Relaxed structures from a DFT study of Pt on In's site in InP (F-43m)

They can include metastable forms and reference structures, such as a clean host or a free molecule. Learned potentials proposed many of the starting structures, and made any amorphous part.

A periodic cell (In127P128Pt, net moment 1 μB), relaxed in r2SCAN:
256
Lattice="-11.8135 11.8135 11.8135 11.8135 -11.8135 11.8135 11.8135 11.8135 -11.8135" pbc="T T T"
P 10.342 10.336 -7.398
In 5.908 5.914 -5.906
In 8.865 8.857 -5.925
In 8.86 14.73 -5.884
In 5.91 17.705 -5.895
P 10.359 7.392 -4.459
P 7.379 10.325 -4.45
P 13.295 4.437 -4.435
P 7.399 4.499 -4.386
P 4.436 7.389 -4.424
P 10.333 13.235 -4.401
P 7.382 16.214 -4.415
P 4.432 19.191 -4.428
In 17.723 2.951 -2.951
In 2.954 5.914 -2.952
In 14.786 5.903 -2.963
In 11.886 8.857 -3.027
In 5.916 2.993 -2.944
In 11.801 2.995 -2.941
In 8.861 6.033 -2.898
In 5.915 8.872 -2.945
In 8.885 11.701 -2.915
In 5.925 14.713 -2.935
In 2.965 17.705 -2.949
P 1.498 1.5 -1.472
P 7.388 1.505 -1.472
P 13.275 1.502 -1.472
P 19.195 1.475 -1.472
P 16.252 4.433 -1.474
P 4.474 4.499 -1.46
P 10.328 4.493 -1.469
P 13.319 7.392 -1.499
P 10.324 10.095 -1.464
P 4.409 10.325 -1.48
P 7.399 13.208 -1.461
P 4.444 16.214 -1.478
P 1.491 19.189 -1.474
P 7.507 7.62 -1.352
In 0.017 0.011 -0.002
In 5.916 0.017 -0.003
In 11.804 0.017 0.003
In 17.703 0.012 0.002
In 2.983 2.994 -0.002
In 8.86 3 0
In 14.736 2.995 0.003
In 5.961 6.033 0.001
In 11.757 6.034 -0.002
In 2.935 8.857 0.006
Pt 8.859 9.012 -0.001
In 5.945 11.701 0.025
In 11.775 11.701 -0.025
In 2.976 14.73 0.001
In 8.86 14.716 0
In 0.014 17.71 0.001
In 5.915 17.7 -0.002
P 10.211 7.621 1.351
P 1.491 -1.471 1.471
P 7.391 -1.468 1.469
P 13.279 -1.47 1.474
P 4.444 1.502 1.472
P 10.331 1.505 1.471
P 16.221 1.501 1.472
P 1.467 4.433 1.474
P 7.391 4.493 1.468
P 13.245 4.5 1.46
P -1.484 7.381 1.485
P 4.4 7.392 1.499
P 7.396 10.095 1.464
P 1.461 10.336 1.483
P 4.459 13.234 1.474
P 10.321 13.208 1.461
P 1.493 16.221 1.471
P 7.389 16.214 1.47
P -1.468 19.195 1.47
In 2.967 0.013 2.943
In 8.862 0.017 2.944
In 14.754 0.012 2.948
In 20.671 -0.004 2.945
In 5.919 2.995 2.941
In 11.803 2.993 2.944
In 8.858 6.034 2.898
In 11.803 8.872 2.944
In 8.834 11.701 2.915
In 5.911 14.737 2.949
In 2.965 17.707 2.943
In 0.012 20.675 2.943
In -0.003 2.951 2.951
In 17.717 2.956 2.952
In -2.953 5.897 2.968
In 2.933 5.903 2.963
In 14.765 5.914 2.952
In -0.011 8.861 2.965
In 5.833 8.857 3.026
In -2.956 11.825 2.97
In 2.939 11.811 2.961
In -0.003 14.765 2.95
P 4.454 -1.468 4.405
P 10.334 -1.47 4.42
P 16.232 -1.473 4.42
P 1.481 1.48 4.421
P 7.387 1.502 4.415
P 13.277 1.499 4.418
P 19.194 1.472 4.424
P -1.483 4.408 4.447
P 4.425 4.437 4.435
P 16.24 4.432 4.429
P 10.32 4.5 4.385
P -4.428 7.376 4.445
P 1.459 7.379 4.445
P 13.283 7.389 4.423
P -1.483 10.342 4.445
P 7.386 13.235 4.401
P 1.468 13.293 4.435
P -1.479 16.246 4.421
P 4.438 16.226 4.421
P 1.491 19.192 4.413
P 7.36 7.392 4.459
P 4.379 10.349 4.481
P 10.34 10.325 4.45
P -4.426 13.314 4.452
In 2.988 -2.959 5.872
In 8.861 -2.955 5.893
In 14.765 -2.951 5.906
In 0.007 -0.003 5.893
In 5.917 0.013 5.893
In 11.807 0.012 5.894
In 17.715 -0.003 5.897
In 2.953 2.952 5.907
In 8.862 2.995 5.877
In 14.766 2.954 5.906
In -0.011 5.894 5.919
In 5.897 5.903 5.926
In 11.811 5.914 5.906
In -2.955 8.859 5.921
In 2.918 8.854 5.941
In 8.854 8.857 5.924
In -5.902 11.826 5.919
In -0.011 11.826 5.921
In 5.899 11.811 5.921
In 8.859 14.731 5.884
In -2.956 14.808 5.936
In 2.953 14.765 5.907
In 0.009 17.716 5.887
In 5.917 17.707 5.894
P 1.527 -1.465 7.333
P 13.292 -7.381 7.384
P 4.447 -4.435 7.368
P 10.333 -4.438 7.369
P 7.389 -1.471 7.368
P 13.279 -1.473 7.373
P 4.438 1.48 7.379
P 10.331 1.501 7.361
P 16.24 1.467 7.38
P 1.467 4.413 7.392
P 7.385 4.433 7.392
P 13.289 4.432 7.381
P -1.485 7.374 7.396
P 4.414 7.379 7.401
P 10.341 7.385 7.396
P -4.428 10.344 7.394
P 1.452 10.346 7.408
P 7.377 10.336 7.398
P -7.372 13.313 7.396
P -1.482 13.315 7.398
P 4.425 13.293 7.392
P 10.338 13.285 7.389
P 7.389 16.221 7.366
In 8.859 -5.917 8.846
In 5.917 -2.952 8.848
In 11.804 -2.956 8.849
In 8.862 0.012 8.843
In 11.816 -8.858 8.861
In 2.967 -0.002 8.853
In 14.757 -0.003 8.856
In -0.005 2.924 8.865
In 5.909 2.951 8.863
In 11.812 2.956 8.857
In -2.956 5.886 8.869
In 2.941 5.894 8.871
In 8.86 5.911 8.869
In -5.904 8.859 8.863
In -0.017 8.857 8.876
In 5.894 8.861 8.87
In 11.824 8.858 8.869
In -8.848 11.826 8.866
In -2.957 11.83 8.869
In 2.939 11.827 8.871
In 8.861 11.81 8.869
P 10.333 -7.384 10.334
P 7.389 -4.432 10.328
P 13.277 -4.428 10.332
P 4.444 -1.477 10.331
P 10.33 -1.474 10.326
P 1.447 1.422 10.34
P 7.387 1.475 10.336
P 13.284 1.472 10.335
P -1.484 4.4 10.343
P 4.413 4.408 10.343
P 10.339 4.43 10.34
P -4.429 7.375 10.338
P 1.463 7.374 10.344
P 7.374 7.381 10.343
P -7.374 10.344 10.339
P -1.485 10.346 10.345
P 4.415 10.342 10.343
P 10.347 10.339 10.343
In 8.86 -8.86 11.814
In 5.915 -5.903 11.814
In 11.804 -5.903 11.813
In 2.971 -2.956 11.808
In 8.86 -2.952 11.813
In 5.915 -0.004 11.815
In 11.804 -0.004 11.812
In 2.93 2.917 11.813
In 8.86 2.953 11.813
In -0.01 5.886 11.815
In 5.892 5.897 11.813
In -8.847 8.859 11.812
In -2.954 8.857 11.813
In 2.939 8.859 11.815
In 8.86 8.861 11.814
P 10.337 -10.339 13.286
P 7.386 -7.384 13.293
P 4.442 -4.428 13.295
P 1.496 -1.488 13.294
P 7.389 -1.474 13.301
P 4.436 1.472 13.292
P 10.332 1.475 13.291
P 1.461 4.401 13.291
P 7.38 4.43 13.287
P -7.371 7.374 13.283
P -1.478 7.375 13.289
P 4.415 7.376 13.287
P 7.372 10.339 13.284
In -0.019 2.9 14.748
In 5.915 -2.956 14.778
In 2.963 -0.003 14.771
In 5.908 2.956 14.77
In -2.952 5.886 14.758
In 2.941 5.891 14.763
In 8.859 5.911 14.758
In -5.891 8.857 14.751
In -0.004 8.859 14.764
In 5.895 8.858 14.758
P 1.48 1.467 16.247
P -1.476 4.401 16.229
P 4.43 4.432 16.246
P -4.423 7.374 16.231
P 1.474 7.378 16.241
P 7.378 7.385 16.231
P 4.44 -1.474 16.254
In 2.954 -2.951 17.721
In 0.004 -0.003 17.73
In 2.954 2.954 17.721
In -0.005 5.891 17.708
P 1.487 -1.474 19.207

A periodic cell (In127P128Pt, net moment 1 μB), relaxed in HSE06:
256
Lattice="-11.8044 11.8044 11.8044 11.8044 -11.8044 11.8044 11.8044 11.8044 -11.8044" pbc="T T T"
P 10.334 10.328 -7.394
In 5.904 5.911 -5.9
In 8.858 8.85 -5.922
In 8.853 14.718 -5.879
In 5.905 17.69 -5.89
P 10.351 7.384 -4.461
P 13.285 4.432 -4.432
P 7.395 4.499 -4.38
P 4.435 7.386 -4.417
P 7.374 10.318 -4.449
P 10.325 13.223 -4.397
P 7.376 16.2 -4.411
P 4.428 19.176 -4.425
In 14.777 5.895 -2.961
In 11.886 8.836 -3.033
In 17.71 2.947 -2.949
In 5.912 2.993 -2.941
In 11.792 2.991 -2.939
In 2.953 5.911 -2.949
In 8.858 6.03 -2.894
In 5.91 8.873 -2.942
In 8.878 11.689 -2.913
In 5.92 14.7 -2.932
In 2.963 17.69 -2.947
P 1.498 1.5 -1.47
P 7.382 1.504 -1.47
P 13.265 1.501 -1.471
P 19.181 1.473 -1.471
P 16.241 4.428 -1.473
P 4.473 4.499 -1.458
P 10.32 4.489 -1.467
P 13.314 7.384 -1.498
P 10.328 10.079 -1.476
P 4.403 10.318 -1.478
P 7.393 13.194 -1.46
P 4.441 16.2 -1.477
P 1.49 19.174 -1.473
P 7.501 7.621 -1.351
In 0.017 0.011 -0.002
In 5.911 0.016 -0.003
In 11.794 0.016 0.003
In 17.688 0.011 0.003
In 2.981 2.993 -0.003
In 8.853 2.997 0
In 14.724 2.993 0.003
In 5.958 6.03 0.005
In 11.748 6.03 -0.005
In 2.93 8.85 0.006
Pt 8.854 9.027 0.001
In 5.939 11.689 0.026
In 11.766 11.689 -0.026
In 2.974 14.718 0.001
In 8.853 14.702 0
In 0.014 17.696 0.001
In 5.911 17.685 -0.002
P 10.206 7.62 1.353
P 1.49 -1.471 1.469
P 7.385 -1.467 1.468
P 13.269 -1.469 1.473
P 4.441 1.501 1.471
P 10.323 1.504 1.471
P 16.208 1.5 1.471
P 22.134 1.473 1.471
P 1.465 4.428 1.474
P 7.385 4.489 1.468
P 13.233 4.499 1.458
P -1.483 7.375 1.485
P 4.392 7.384 1.498
P 7.377 10.079 1.476
P 1.459 10.328 1.482
P 4.455 13.223 1.472
P 10.313 13.194 1.46
P 1.492 16.208 1.47
P 7.384 16.199 1.469
P -1.467 19.18 1.469
In 2.965 0.013 2.94
In 8.856 0.017 2.942
In 14.742 0.012 2.946
In 20.655 -0.004 2.942
In -0.004 2.947 2.95
In 5.913 2.991 2.94
In 11.794 2.993 2.941
In 17.702 2.954 2.95
In 14.753 5.911 2.949
In 8.847 6.03 2.895
In 11.796 8.874 2.944
In 8.827 11.689 2.914
In 5.907 14.724 2.946
In -0.002 14.752 2.948
In 2.964 17.692 2.94
In 0.012 20.658 2.94
In -2.951 5.892 2.966
In 2.928 5.895 2.962
In 5.819 8.836 3.034
In -0.012 8.854 2.964
In -2.954 11.816 2.969
In 2.936 11.8 2.958
P 4.451 -1.467 4.402
P 10.326 -1.469 4.416
P 16.219 -1.473 4.416
P 1.479 1.477 4.419
P 7.382 1.501 4.412
P 13.266 1.499 4.414
P 19.179 1.471 4.42
P -1.482 4.404 4.444
P 4.42 4.432 4.433
P 16.227 4.43 4.426
P 10.311 4.499 4.38
P -4.424 7.369 4.442
P 1.457 7.372 4.443
P 13.271 7.386 4.418
P -1.483 10.333 4.442
P 10.331 10.318 4.45
P 7.381 13.223 4.397
P -4.422 13.304 4.45
P 1.467 13.282 4.431
P -1.478 16.232 4.417
P 4.436 16.213 4.417
P 1.491 19.177 4.409
P 7.354 7.384 4.461
P 4.375 10.339 4.478
In 2.986 -2.958 5.867
In 8.854 -2.953 5.888
In 14.754 -2.949 5.902
In 0.006 -0.004 5.888
In 5.913 0.013 5.888
In 11.798 0.012 5.89
In 17.701 -0.003 5.891
In 2.95 2.948 5.903
In 8.856 2.993 5.872
In 14.754 2.952 5.901
In -0.012 5.888 5.915
In 5.891 5.895 5.925
In 11.802 5.911 5.9
In 2.915 8.846 5.938
In -2.953 8.851 5.917
In 8.847 8.85 5.923
In -5.897 11.817 5.915
In -0.012 11.817 5.917
In 5.895 11.8 5.916
In 8.852 14.718 5.879
In -2.955 14.797 5.933
In 2.951 14.752 5.901
In 0.01 17.699 5.88
In 5.913 17.692 5.889
P 1.526 -1.465 7.327
P 13.283 -7.375 7.379
P 4.444 -4.432 7.362
P 10.326 -4.435 7.363
P 7.384 -1.471 7.363
P 13.269 -1.473 7.367
P 4.434 1.477 7.374
P 10.323 1.5 7.355
P 16.227 1.465 7.374
P 1.466 4.408 7.387
P 7.379 4.428 7.388
P 13.278 4.43 7.374
P -1.484 7.367 7.391
P 4.41 7.372 7.396
P 10.333 7.379 7.391
P -4.425 10.335 7.389
P 1.45 10.337 7.403
P 7.371 10.328 7.394
P -7.365 13.303 7.391
P -1.481 13.305 7.393
P 4.422 13.282 7.386
P 10.331 13.275 7.385
P 7.383 16.208 7.361
In 8.852 -5.913 8.839
In 5.913 -2.951 8.841
In 11.795 -2.953 8.842
In 2.965 -0.004 8.847
In 8.855 0.011 8.836
In 14.744 -0.003 8.849
In 11.802 2.954 8.85
In 11.808 -8.85 8.855
In -0.006 2.92 8.859
In 5.903 2.947 8.857
In -2.954 5.88 8.863
In 2.937 5.888 8.865
In 8.853 5.906 8.863
In -0.017 8.849 8.87
In -5.9 8.851 8.857
In 5.889 8.854 8.865
In 11.816 8.851 8.862
In -8.841 11.817 8.859
In -2.954 11.821 8.863
In 2.936 11.817 8.865
In 8.855 11.8 8.863
P 10.325 -7.378 10.326
P 7.384 -4.429 10.32
P 13.266 -4.425 10.324
P 4.442 -1.477 10.323
P 10.322 -1.474 10.317
P 1.446 1.418 10.332
P 7.382 1.473 10.328
P 13.273 1.471 10.327
P -1.483 4.395 10.336
P 4.409 4.404 10.335
P 10.331 4.426 10.332
P -4.426 7.368 10.33
P 1.462 7.367 10.337
P 7.368 7.375 10.336
P -7.368 10.335 10.331
P -1.484 10.337 10.337
P 4.411 10.333 10.336
P 10.34 10.331 10.335
In 8.853 -8.854 11.805
In 5.911 -5.899 11.805
In 11.795 -5.899 11.804
In 2.971 -2.954 11.799
In 8.853 -2.95 11.805
In 5.911 -0.004 11.807
In 11.795 -0.004 11.802
In 2.928 2.914 11.804
In 8.853 2.95 11.805
In -0.01 5.88 11.807
In 5.887 5.892 11.804
In -2.952 8.849 11.805
In -8.839 8.851 11.803
In 2.936 8.851 11.806
In 8.853 8.854 11.805
P 7.38 -7.378 13.283
P 4.439 -4.425 13.285
P 1.498 -1.487 13.283
P 7.384 -1.474 13.292
P 4.433 1.471 13.283
P 10.324 1.473 13.281
P 1.46 4.396 13.281
P 7.375 4.426 13.277
P -7.365 7.367 13.272
P -1.477 7.368 13.279
P 4.411 7.369 13.277
P 7.366 10.331 13.274
In -0.019 2.896 14.737
In -2.949 5.88 14.746
In 8.852 5.906 14.746
In -5.887 8.849 14.739
In 5.89 8.851 14.747
In 5.91 -2.953 14.768
In 2.962 -0.003 14.761
In 5.903 2.954 14.76
In 2.938 5.886 14.752
In -0.004 8.851 14.753
P 4.437 -1.472 16.243
P 1.479 1.465 16.235
P -1.475 4.396 16.216
P 4.427 4.43 16.235
P -4.419 7.367 16.218
P 1.473 7.372 16.229
P 7.373 7.379 16.218
In 2.951 -2.949 17.707
In 0.004 -0.003 17.718
In 2.952 2.952 17.708
In -0.004 5.886 17.695
P 1.486 -1.472 19.193

A periodic cell (In127P128Pt, net moment 3 μB), relaxed in HSE06:
256
Lattice="-11.8044 11.8044 11.8044 11.8044 -11.8044 11.8044 11.8044 11.8044 -11.8044" pbc="T T T"
In 11.803 8.854 -8.853
In 8.853 11.804 -8.853
P 7.378 7.378 -7.377
P 13.278 7.377 -7.376
P 10.328 10.328 -7.377
P 7.376 13.278 -7.376
In 5.905 5.905 -5.895
In 11.802 5.904 -5.897
In 17.705 5.9 -5.903
In 8.853 8.853 -5.9
In 14.741 8.853 -5.888
In 5.904 11.802 -5.897
In 11.801 11.801 -5.895
In 8.853 14.742 -5.888
P 7.383 4.449 -4.403
P 13.279 4.426 -4.427
P 4.449 7.383 -4.403
P 10.325 7.38 -4.421
P 16.229 7.377 -4.425
P 7.38 10.326 -4.421
P 13.256 10.323 -4.403
P 4.426 13.28 -4.427
P 10.323 13.257 -4.403
P 7.376 16.229 -4.425
In 17.705 2.95 -2.953
In 5.905 2.958 -2.948
In 11.802 2.956 -2.949
In 2.957 5.905 -2.948
In 8.851 5.94 -2.913
In 14.75 5.904 -2.949
In 5.939 8.852 -2.913
In 11.766 8.855 -2.913
In 2.955 11.802 -2.949
In 8.854 11.767 -2.913
In 5.904 14.751 -2.949
P 1.484 1.484 -1.474
P 7.378 1.476 -1.475
P 13.278 1.477 -1.476
P 19.18 1.476 -1.475
P 4.449 4.449 -1.47
P 10.326 4.432 -1.472
P 16.229 4.428 -1.476
P 1.475 7.378 -1.475
P 13.274 7.38 -1.472
P 4.431 10.326 -1.472
P 1.477 13.278 -1.476
P 7.38 13.275 -1.472
P 4.428 16.229 -1.476
P 1.476 19.181 -1.475
P 7.485 7.485 -1.367
P 10.22 10.221 -1.367
In 0.004 0.005 0
In 5.902 0 0
In 11.804 0 0.001
In 17.701 0.005 0.001
In 2.964 2.965 0
In 8.853 2.953 0
In 14.741 2.965 0
In -0.001 5.902 0
In 5.939 5.94 -0.001
In 11.766 5.94 0.002
In 2.953 8.853 0
Pt 8.853 8.853 0
In 14.753 8.853 0
In -0.001 11.804 0.001
In 5.939 11.767 0.002
In 11.766 11.767 -0.001
In 2.964 14.742 0
In 8.853 14.753 0
In 0.004 17.702 0.001
P 10.22 7.485 1.368
P 7.485 10.221 1.368
P 1.476 -1.475 1.476
P 7.375 -1.477 1.478
P 13.28 -1.476 1.477
P 19.179 -1.473 1.475
P -1.475 1.476 1.476
P 4.427 1.477 1.477
P 10.328 1.476 1.475
P 16.222 1.484 1.475
P 1.477 4.428 1.477
P 7.38 4.432 1.473
P 13.256 4.449 1.47
P -1.477 7.375 1.478
P 4.431 7.38 1.473
P 1.475 10.328 1.475
P 13.274 10.326 1.473
P -1.476 13.281 1.477
P 4.449 13.257 1.47
P 10.325 13.275 1.473
P 1.484 16.222 1.475
P -1.474 19.18 1.475
In 5.903 2.956 2.95
In 11.801 2.958 2.948
In 2.955 5.904 2.95
In 8.854 5.94 2.914
In 14.748 5.905 2.948
In 5.939 8.855 2.914
In 11.766 8.852 2.914
In 2.957 11.801 2.948
In 8.851 11.767 2.914
In 5.905 14.749 2.948
In 5.897 -2.95 2.956
In 11.809 -2.952 2.956
In 17.706 -2.951 2.951
In 2.95 0.001 2.953
In 8.853 0 2.951
In 14.754 0.002 2.953
In 0.001 2.95 2.953
In 17.704 2.952 2.953
In -2.951 5.897 2.956
In -0.001 8.853 2.951
In -2.952 11.809 2.956
In 0.001 14.755 2.952
In -2.952 17.707 2.951
In 2.951 17.705 2.953
P 7.376 -4.427 4.428
P 13.288 -4.426 4.435
P 4.417 -1.477 4.436
P 10.329 -1.476 4.428
P 16.232 -1.475 4.429
P 1.472 1.473 4.431
P 7.376 1.477 4.426
P 13.277 1.48 4.424
P -1.477 4.418 4.436
P 4.426 4.426 4.427
P 10.323 4.449 4.404
P 16.226 4.429 4.424
P -4.427 7.377 4.428
P 1.477 7.377 4.426
P 7.38 7.38 4.422
P 13.256 7.383 4.404
P -1.476 10.33 4.428
P 4.449 10.323 4.404
P 10.325 10.326 4.422
P -4.426 13.288 4.435
P 1.479 13.277 4.424
P 7.383 13.257 4.404
P -1.475 16.232 4.429
P 4.429 16.227 4.424
In 11.806 -5.903 5.903
In 8.853 -2.951 5.903
In 14.769 -2.951 5.916
In 5.9 0.001 5.903
In 11.805 0.002 5.902
In 2.949 2.95 5.903
In 8.853 2.965 5.889
In 14.754 2.952 5.902
In 0.001 5.9 5.903
In 5.903 5.904 5.898
In 11.801 5.905 5.896
In 17.704 5.901 5.902
In -2.952 8.853 5.902
In 2.964 8.853 5.889
In 8.853 8.853 5.9
In 14.741 8.853 5.889
In -5.904 11.806 5.903
In 0.001 11.805 5.902
In 5.905 11.801 5.896
In 11.802 11.802 5.898
In 8.853 14.742 5.889
In -2.952 14.769 5.916
In 2.951 14.754 5.902
P 13.284 -7.375 7.381
P 10.328 -4.428 7.377
P 7.377 -1.475 7.377
P 13.281 -1.475 7.379
P 4.422 1.473 7.381
P 10.327 1.484 7.37
P 1.472 4.422 7.381
P 7.376 4.428 7.376
P 13.277 4.429 7.374
P -1.475 7.378 7.377
P 4.427 7.377 7.376
P 10.328 7.378 7.378
P 16.222 7.379 7.369
P -4.428 10.329 7.377
P 1.484 10.328 7.369
P 7.378 10.328 7.378
P -7.376 13.284 7.381
P -1.475 13.281 7.379
P 4.429 13.277 7.374
P 7.378 16.222 7.369
In 8.852 -5.907 8.849
In 8.853 0.005 8.849
In -5.908 8.853 8.849
In 0.004 8.854 8.849
In 11.806 -8.853 8.852
In 5.902 -2.951 8.854
In 11.804 -2.951 8.854
In 2.944 -0.003 8.857
In -0.004 2.944 8.857
In 5.9 2.95 8.852
In 11.805 2.952 8.852
In -2.951 5.902 8.854
In 2.95 5.9 8.852
In 8.853 5.902 8.854
In 14.754 5.901 8.852
In 5.902 8.853 8.854
In 11.804 8.853 8.854
In -8.853 11.806 8.852
In -2.952 11.804 8.854
In 2.951 11.805 8.852
In 8.852 11.804 8.854
P 10.328 -7.378 10.328
P 7.378 -4.429 10.327
P 4.426 -1.476 10.33
P 10.327 -1.473 10.327
P 1.452 1.453 10.335
P 7.377 1.476 10.328
P -1.477 4.426 10.33
P 4.417 4.418 10.33
P 10.329 4.426 10.329
P -4.429 7.379 10.327
P 1.476 7.378 10.328
P 7.375 7.375 10.33
P -7.379 10.329 10.328
P -1.474 10.328 10.327
P 4.425 10.33 10.329
P 10.33 10.331 10.33
In 8.853 -8.853 11.805
In 5.902 -5.902 11.805
In 8.853 -2.951 11.805
In 5.902 0 11.804
In 2.937 2.937 11.805
In 8.853 2.951 11.805
In -5.902 5.902 11.805
In -0.001 5.902 11.804
In 5.897 5.897 11.804
In -8.854 8.853 11.805
In -2.952 8.853 11.805
In 2.95 8.853 11.805
In 8.853 8.853 11.805
P 7.377 -7.378 13.281
P 4.426 -4.426 13.28
P 7.378 -1.473 13.282
P 4.424 1.474 13.281
P -4.427 4.426 13.28
P 1.474 4.425 13.281
P 7.376 4.426 13.28
P -7.379 7.378 13.281
P -1.474 7.379 13.282
P 4.425 7.377 13.28
In 5.902 -2.951 14.756
In 2.946 -0.002 14.754
In -0.002 2.946 14.754
In 5.901 2.952 14.758
In -2.952 5.902 14.756
In 2.951 5.901 14.758
P 4.424 -1.475 16.23
P 1.475 1.476 16.232
P -1.475 4.425 16.23
P 4.429 4.429 16.236
In 2.952 2.952 17.708
P 1.474 -1.475 19.181
P -1.475 1.474 19.181
